Computed values

When a surface Rh atom (bonded to 9 Rh, and to C of the adsorbate; 0.1 Å above the adsorbate-free surface's top heavy atom; one of 2 alike) beside intact adsorbed benzotriazole on pristine Rh(111) (at a coverage of 1.01/nm²) is calculated with PBEsol ΔSCF on r²SCAN+rVV10 geometries (remark: its lab check passed, but had no case like this), the core-level Rh 3d5/2 binding energy (from the Fermi level, calibrated to one measured line) is 306.92 eV and the core-level Rh 3d5/2 binding-energy shift (relative to the substrate's own line) is -0.30 eV.